DFT results

DFT (r2SCAN) gives a (110) slab of NbWO4 (I4_1md, tetragonal) (9.8-Å-thick slab) a work function of 5.02 eV.

hybrid DFT (HSE06) gives a slab model of the (110) surface of Ti2TaBi (thickness ≈ 12 Å, Sb substituted for the outermost Bi) a density of states within about 0.2 eV of the Fermi level of 0.530 states/eV per atom.

DFT (r2SCAN) gives a (111) slab of selenium (Pm-3m, cubic) (6.4-Å-thick slab) a computed band gap of 0.00 eV. Experimentally, bulk Se (grey (trigonal), P3121) has a band gap of 1.8 eV.

r2SCAN+D3(BJ) predicts that a Sb-for-Se substitution (Sb(Se)) (site 2 of 2) in zirconium diselenide (P6_3/mmc, hexagonal) (on 1 of 24 sublattice sites) has a lattice constant a of 3.767 Å, a lattice constant c of 24.88 Å, a mean distance from the doped site to its 3 nearest neighbours of 2.851 Å and a change in volume per atom of 0.727 %.

BEEF-vdW gives MgYAu4Zn2 (R-3m, rhombohedral) a density of states within about 0.2 eV of the Fermi level of 0.384 states/eV per atom.

hybrid DFT (HSE06) gives a (010) slab of Hf2Se3 (C2/c, monoclinic) (16.7-Å-thick slab) a density of states within about 0.2 eV of the Fermi level of 0.416 states/eV per atom.

DFT (LDA) gives neutral interstitial B (B(i)) in Mg2ScZn9 (C2/m, monoclinic) (supercell size: 36 atoms) a density of states within about 0.4 eV of the Fermi level of 0.343 states/eV per atom.

DFT (r2SCAN) gives a (100) slab of PdAg3 (Pmmn, orthorhombic) (7.0-Å-thick slab) (remark: doubtful) a density of states within about 0.2 eV of the Fermi level of 0.309 states/eV per atom.

MACE-MPA-0 (machine-learned potential) predicts that Ta8CoNi3Al12 (R-3m, rhombohedral) has a volume of 14.8 Å³/atom.

hybrid DFT (HSE06) gives the (0001) surface of In2Te3 (R-3c) (6.7 Å film) a computed smallest direct gap of 0.827 eV. Experimentally, bulk In2Te3 (F-43m) has a smallest direct gap of 1.14 eV (298 K).

PET-OMat-S (machine-learned potential) gives a neutral missing Ir atom (v(Ir)) (site 2 of 2) in MnIr3 (I4/mmm, tetragonal) (Mn-rich case, periodic cell with 32 atoms) a formation energy of 2.09 eV.

SevenNet-0 (machine-learned potential) predicts that Ba4Pb2HfO8 (I4/mmm, tetragonal) has a formation energy of -2.36 eV/atom.

DFT (r2SCAN) gives a (100) slab of TiAl5 (C2/m, monoclinic) (11.7-Å-thick slab) a work function of 4.04 eV.

rVV10 gives a neutral missing Te atom (v(Te)) (site 1 of 3) in Sb3AsTe3 (C2/m, monoclinic) (relative to the pure elements, supercell of 42 atoms) a formation energy of 1.50 eV.

hybrid DFT (HSE06) predicts that a (100) slab of ZrTi3Ge2 (I4mm, tetragonal) (7.4-Å-thick slab) (remark: doubtful: it includes the strain energy of another functional's geometry) has a surface energy of 2.19 J/m2.

vdW-DF-C09 predicts that Pb substituting for Ge in CaTiGeO5 (C2/c) (1 in 4) has a computed widest gap near the Fermi level of 1.988 eV and a computed gap between filled and empty levels of 1.988 eV.

r2SCAN+D3(BJ)-ATM gives ZrBrCl (P2_1/m, monoclinic) a volume of 24.2 Å³/atom.

BLYP predicts that a (110) slab of Cd2SeTe (I-42d, tetragonal) (6.7-Å-thick slab) has a surface energy of 0.21 J/m2.

TM predicts that a neutral missing H atom (v(H)) in Na2HOBr (P2_1/m, monoclinic) (relative to the pure elements, supercell of 30 atoms) (remark: doubtful: it includes the strain energy of another functional's geometry) has a formation energy of 2.64 eV.

DFT (r2SCAN) predicts that a (100) film of RhNi3 (about 8 Å thick ({0001} on the underlying hexagonal axes), with Pd for the outermost Ni) has a density of states within about 0.2 eV of the Fermi level of 0.968 states/eV per atom, a spin polarisation near the Fermi level of -53.50 % and a largest spin moment on one atom of 1.085 μB.

SevenNet-0 (machine-learned potential) gives SrMgCu2Zn2 (P-3m1, trigonal) a formation energy of -0.16 eV/atom.

DFT (PBEsol) gives a slab model of the (010) surface of Ru2Si (thickness ≈ 8 Å, Co substituted for the outermost Ru) a density of states within about 0.2 eV of the Fermi level of 1.053 states/eV per atom, a spin polarisation near the Fermi level of -29.79 % and a largest spin moment on one atom of 1.197 μB.

hybrid DFT (HSE06) gives a neutral In-on-Nb antisite in NbMn4In (F-43m) (24-atom cell, from the pure elements) (remark: doubtful: it includes the strain energy of another functional's geometry) a formation energy of 0.78 eV.

DFT (PBEsol) predicts that Nb4AuAlC2 (P-6m2, hexagonal) has a lowest optical phonon at the zone centre (negative if imaginary) of 72.88 cm⁻¹.

DFT (PBEsol) gives a neutral Co-on-Mg antisite in MgTaRuCo (F-43m) (32-atom cell) a mean outward shift of the defect site's first shell of neighbours of -0.021 Å and a largest shift of a host atom of 0.036 Å.

DFT (r2SCAN) predicts that a (100) slab of BaPtAuBi2 (P2_1/m, monoclinic) (10.0-Å-thick slab) has a surface energy of 0.56 J/m2.

DFT (PBEsol) gives a K-for-Ba substitution (K(Ba)) in Ba4Zn4N (I4/mmm, tetragonal) (on 1 of 16 sublattice sites) a density of states within about 0.4 eV of the Fermi level of 0.698 states/eV per atom.

N12 gives RhPtPdSn (Pmmm, orthorhombic) a density of states within about 0.4 eV of the Fermi level of 0.826 states/eV per atom.

DFT (r2SCAN) gives Ta4V2C3 (P3m1) a lattice constant a of 3.049 Å and a lattice constant c of 14.38 Å.

r2SCAN+D3(BJ) predicts that a two-dimensional (2D) nanosheet of MoReS3Se (P2/m, monoclinic) (4-layer slab) has a mean distance to the nearest neighbour of 2.399 Å, a height between the outermost atoms of 21.89 Å and a mean spacing of the layers of 6.223 Å.

DFT (LDA) gives a (001) slab of orthorhombic potassium cyanide (Pmmn, orthorhombic) (5.3-Å-thick slab) a surface energy of 0.43 J/m2.

hybrid DFT (HSE06) predicts that FrRbCu2Te2 (Cm, monoclinic) has a computed widest gap near the Fermi level of 1.210 eV and a computed gap between filled and empty levels of 1.210 eV.